We ran transition-state theory on rev-vdW-DF2//r2SCAN+rVV10 (no better than guessing on published processes) on the initial uptake of bis(ethylcyclopentadienyl)ruthenium after the inhibitor 3-hexyne (100 Pa; a layer with a one-molecule gap in each cell wherever it stays) on pristine Mo(110) against a methylated amorphous SiO₂ model of SiOCH bearing 2.8 Si-CH₃ and 1.4 OH groups per nm² (precursor at 10 Pa) (remark: this method missed its lab check on sticking probabilities; first steps on ideal surfaces, not a film's selectivity; one patch of a glass that a learned potential made; the limits are for a further step that takes 1 s or no time; the slab may have a lower form; this approach missed its lab check on selectivity; uptake on Mo(110) is rough; uptake on SiOCH may be too high) and found that its lower limit of the common logarithm of the Mo(110)-to-SiOCH uptake-rate ratio at 150 °C is 15.0 and its log10(uptake rate on Mo(110) / uptake rate on SiOCH) at 150 °C, upper limit is 17.9.